{"formula": "hydroxylated monoclinic HfO2(-111), with 2.3 terminal OH and 2.3 bridging OH per nm²", "case": "reaction O-H* + MoCl5 → O-MoCl4* + HCl at a full inhibitor layer of (dimethylamino)trimethylsilane (bound by SiMe3(NMe2) + H* → SiC3H9* + C2H7N; 3.1 per nm²), less one molecule per cell,, 1.31 nm² cell, gas at 10 Pa", "xc": "transition-state theory on rev-vdW-DF2//r2SCAN+rVV10", "remark": "not checked against measurements; from a constrained structure, not a true saddle; the reference layer relaxed to a lower form; with estimated vibrations", "activation energy for reaction out of the adsorbed state from the Arrhenius equation at 400 °C [eV]": 0.49, "log10 of the surface reaction rate constant relative to the adsorbed state, k in s⁻¹, T = 400 °C": 11.3, "log10 of the fraction of impinging molecules that react at 400 °C": -2.0}